formula & space group & case & functional & remark & result & experimental value \\
\hline
Ba$_2$SrO$_3$ & #12 & C2 ordered phase & HSE06 hybrid DFT & - & density 5.740 g/cm³; mean distance to the nearest neighbour 2.653 Å; lattice constant a 6.623 Å; lattice constant b 11.47 Å; lattice constant c 6.627 Å; β of the conventional cell 109.4 ° & - \\
Hf2ZrVMn2Si4 & Cm & +0.8% uniaxial strain along [010] & PET-OMAD-S (machine-learned potential) & - & volume 15 Å³ per atom & - \\
Pd$_2$In$_3$ & #164 & - & DFT (PBEsol) & - & volume 20 Å³ per atom & - \\
Zr$_2$AuGa$_3$ & #166 & - & rSCAN & - & theoretical band gap 0.0 eV & - \\
Cd2ZnTi & P4/mmm, tetragonal & cell parameters taken from TiZnIn2 & r2SCAN meta-GGA & doubtful: differences from other cells or methods may come from unequal k-meshes, smearings or other settings & elastic constant C44 56.19 GPa & - \\
ilmenite cadmium metastannate & - & uniaxially strained by +1% along [11-20] & HSE06 hybrid DFT & - & theoretical smallest direct gap 2.864 eV; energy relative to the unstrained cell 0.735 meV/atom; uniaxial stress, positive in tension 1.824 GPa & unstrained CdSnO3 (ilmenite, R-3): band gap = 3.07 eV \\
IrPd$_3$ & #221 & - & PET-OMat-S (machine-learned potential) & - & volume 15 Å³ per atom & - \\
Ge$_3$Se$_2$Te & #156 & - & HSE06 hybrid DFT & - & theoretical band gap 0.8 eV & - \\